| compound | space group | case | method | remark | result |
|---|---|---|---|---|---|
| orthorhombic Ni2Si | No. 62 | substitutional Co on the Ni site (Co_Ni), 4c nickel site, first neighbor a silicon atom 2.29 Å away | PBEsol + defect scattering theory | not checked against measurements | isotropic average of the dilute-limit defect resistivity per at.% 3.71 μΩ cm per at.% |
| Al(C2H5)I* → Al(C2H5)* + I* on the Al-terminated Al3Ti(110) surface | - | - | rev-vdW-DF2 | - | r(Al···I) of the scissile bond in the transition structure 3.22 Å; transition-state imaginary-mode wavenumber with immobile slab atoms, sign dropped 21 cm^-1; transition-state net Bader charge of the adsorbate -0.61 e; ZPE difference between transition state and initial state 0.00 eV |
| water-induced splitting of the Si–N linkage of Si(OH)3-N(SiH3)2 (a molecular model of silicon nitride) in aqueous media | - | in neat water with 3 additional explicit waters, associative route | ωB97M-V/SMD//B3LYP-D4 | this method missed its lab check | electronic energy change on forming the reactant complex from the isolated reactants -42.5 kJ mol⁻¹; electronic energy of the first saddle point (Si–O bond making with 2 H transfers) relative to the separated-reactant asymptote 29.8 kJ mol⁻¹; electronic energy of INT1 (adduct) relative to the isolated reactants 25.8 kJ mol⁻¹; electronic energy of TS2 (H transfer) relative to the separated reactants 39.8 kJ mol⁻¹; ΔE_el(separated reactants → adduct IM2) -16.2 kJ mol⁻¹; electronic energy of the silicon–nitrogen bond cleavage transition state (TS3) referenced to the infinitely separated reactants -14.3 kJ mol⁻¹ |
| α-quartz SiO2 | - | substitutional Fe on the Si site (Fe_Si), lowest-energy structure taken separately for each charge | DD-r2SCAN | not checked against measurements | relaxation volume in charge state 0 6.7 Å^3 |
| amorphous multicomponent oxide with In, Ga and Zn cations in a mole ratio of 1:1:2 | - | O atom (bonded to 2 Ga and 2 Zn; 3.34 Å from the defect) at interstitial H (charge -1; as H on metal; nearest metals Zn at 1.7 Å, In at 1.9 Å, Zn at 2.3 Å, Zn at 2.9 Å and Ga at 3.1 Å) | HSE06 on r2SCAN geometries | such values missed their lab check; a learned potential made the glass; usually not the lowest form at this charge; includes a lasting rearrangement of the glass | NQCC C_Q for ¹⁷O 2.70 MHz |
| bare (110) surface of rutile SnO2 | - | Cl atom (bonded to Sn of the surface) of the adsorbed product of the step MoO2Cl2 → MoO2Cl* + Cl*, adsorption density 0.78 nm⁻² | r2SCAN+rVV10 | the product may have lower forms | r(Cl_ads–Sn_surf) 2.35 Å; vertical position with respect to the top non-H surface atom prior to adsorption 1.0 Å |
| interstitial H in amorphous InGaZnO4 of low density (5.24 g/cm³) | - | 168-atom sample no. 8 | HISS | a learned potential made the glass; the activation energy is too high, to judge by measurements | activation energy for long-range migration out of the deepest trap site, charge +1 1.85 eV |
| dication [Co(NH3)6]²⁺ in water | - | octahedral, spin multiplicity 4 | ωB97M-V/SMD//B3LYP-D4 with no outer waters | - | intrinsic atomic orbital (IAO) charge of the Co atom 1.36 e; average net charge per ammonia ligand from IAO population analysis 0.11 e; maximum hydrogen IAO charge 0.324 e; spin population at the Co center 2.76 |
| Σ19 (331)[1-10] symmetric tilt grain boundary in bcc W | - | - | DFT-r2SCAN | this method missed its lab check | grain boundary energy 2.812 J/m²; excess volume per unit area 0.24 Å |
| gaseous Ru(CO)3(tBu-dad) | - | name: tricarbonyl(1,4-di-tert-butyl-1,4-diazabutadiene)ruthenium | ωB97X-D3(BJ) | - | charge on the Ru atom from Hirshfeld population analysis (HPA) 0.28 e; stockholder (Hirshfeld) charge on each carbon monoxide ligand -0.08 e; Hirshfeld charge on the 1,4-di-tert-butyl-1,4-diazabutadiene ligand -0.07 e |
| gas-phase dissociative electron attachment e⁻ + ZrF4(OMe2) → ZrF4⁻ + Me2O | - | - | PBE0-D3(BJ)//ωB97X-D3(BJ) | not checked against measurements | E_th (thermochemical, 0 K) 0.23 eV |
| gas-phase electron-impact dissociative ionization IrI3 + e⁻ → I⁺ + IrI2 + 2e⁻ | - | - | B2GP-PLYP-D3(BJ)//ωB97X-D3(BJ) | not checked against measurements; includes a large, rough spin-orbit shift; a ground state's spin is unsure | E_th (thermochemical, 0 K) 12.08 eV |
| the gas-phase reaction SiHMe3 + HF → SiMe3F + H2 | - | - | ωB97M(2)//PBE0-D3(BJ) | - | reaction enthalpy at 298 K -139.8 kJ mol⁻¹ |
| 3C-SiC | No. 216 | C vacancy paired with the Si vacancy (V_C–V_Si), 3C structure, net charge 0, electron spin 1, approximate point group C3v | DD-PBE0 on HSE06 geometries | - | total net spin on carbon atoms 1.88 electrons; total net spin on silicon atoms 0.12 electrons |
| the gas-phase dissociative electron attachment e⁻ + WF3(NH2) → WF3 + NH2⁻ | - | - | ωB97M-V//ωB97X-D3(BJ) | not checked against measurements; a ground state's spin is unsure | E_th (thermochemical, 0 K) 3.14 eV |
| In2O3 (amorphous) | - | O atom (bonded to 3 In; 3.58 Å from the defect) at interstitial H (charge -1; as H on metal; nearest metals In at 1.7 Å, In at 2.0 Å, In at 3.0 Å, In at 3.1 Å and In at 3.1 Å) | LAK on r2SCAN geometries | such values missed their lab check; a learned potential made the glass; usually not the lowest form at this charge; includes a lasting rearrangement of the glass | NQCC C_Q for ¹⁷O 4.83 MHz |
| amorphous indium gallium oxide with an atomic In:Ga ratio of 3:1 | - | O atom (bonded to 2 In and 1 Ga; 2.65 Å from the defect) at an O vacancy holding two H (charge 0; as two H on metals; the missing O was bonded to 2 In and 2 Ga; nearest metals Ga at 2.1 Å, In at 2.1 Å, Ga at 2.2 Å, In at 2.5 Å and Ga at 3.3 Å) | DFT-r2SCAN | not checked against measurements; a learned potential made the glass; with the core hole its sign may differ | O 1s XPS binding energy shift (initial-state approximation) referenced to the mean of all O sites in the defect-free film -0.06 eV; O 1s BE shift (initial state only, same atom, defective minus pristine) 0.11 eV |
| β-Si3N4 (0001) with surface densities of 6.0 nm⁻² for NH2 and 6.0 nm⁻² for NH | - | W atom (in C10H24N3W; bonded to 3 N, and to N of the surface) of the adsorbed product of the step N-H* + W(NtBu)2(NMe2)2 → N-W(NtBu)2(NMe2)* + HNMe2, adsorption density 0.67 nm⁻² | PBEsol ΔSCF on r2SCAN+rVV10 geometries | its lab check passed, but had no case like this; its calibration, in a metal, may not carry over; the product may have lower forms; less sure for a transition metal in a compound | binding energy E_b of the tungsten 4f7/2 level with respect to the vacuum level of the surface without adsorbates (calibrated to one measured line) 37.03 eV |
| gaseous IrHCl | - | name: chlorohydridoiridium | CCSD(T)//ωB97X-D3(BJ) | not checked against measurements | IE_v 9.13 eV; adiabatic ionisation energy 9.03 eV; electron affinity (adiabatic) 2.72 eV; anion VDE 3.07 eV |
| a-HfO2 slab with 6.7 surface OH per nm² | - | reaction O-H* + Ru(EtCp)2 → O-Ru(EtCp)* + EtCpH (Ru(EtCp)2 = bis(ethylcyclopentadienyl)ruthenium) at a full inhibitor layer of 3-hexyne (bound by hexyne + H* → C6H11*; 2.5 per nm²), surface cell area 1.19 nm², p = 10 Pa | transition-state theory on ωB97M-V//r2SCAN+rVV10 | not checked against measurements; from a constrained structure, not a true saddle; one patch of a glass that a learned potential made; with estimated vibrations | Arrhenius activation energy of the surface reaction starting from the adsorbed state at 250 °C 2.80 eV; log10[k(250 °C)/s⁻¹] for the adsorbed precursor state reacting -14.5; log10 of the reactive uptake coefficient at 250 °C -25.2 |
| reaction AlCl₂F(a) → AlCl₂(a) + F(a) on Al-terminated γ-TiAl(110) | - | - | harmonic transition-state theory on r2SCAN+rVV10//rev-vdW-DF2 | the same calculation in rev-vdW-DF2 missed its lab check on barriers; the slab's lower magnetic state isn't used | decadic logarithm of the forward rate coefficient in s⁻¹ at 200 °C 5.7; decadic logarithm of the forward rate coefficient in s⁻¹ at 300 °C 7.0; decadic logarithm of the forward rate coefficient in s⁻¹ at 400 °C 8.0; common logarithm of the rate constant of the back reaction in s⁻¹ per site, at 300 °C and unit coverages 10.6; log10 of the probability of reaction per surface impingement from the gas at 300 °C 0.0 |
| bare Al(110) following hydrogen adsorption, 13.3 × 10¹⁴ cm⁻² H added | - | removal of one surface atom as AlH3(g), A = 0.90 nm² per surface cell | r2SCAN+rVV10 | not checked against measurements; a rebuilt layer, which a real surface needn't reach; an upper bound | lowest-energy removal cost among the sites examined, any ligands taken off the surface 1.88 eV |
| gas-phase reaction AlCl2(OtBu) → AlCl2 + OtBu | - | - | PBE0-D3(BJ) | not checked against measurements | bond dissociation enthalpy (BDE) at 298 K 452.0 kJ mol⁻¹; entropy of reaction at 298 K and 1 bar 182 J/(mol K) |
| atomic Cl adsorbed on bare anatase TiO2(001) | - | coverage 0.78 per nm² | RPBE-D3//r2SCAN+rVV10 | not checked against measurements; the real surface's reconstruction is left out; a bond of the surface opens | E_ads (negative for stable adsorption) -1.33 eV; E_ad referenced to 0.5 Cl2 -0.03 eV |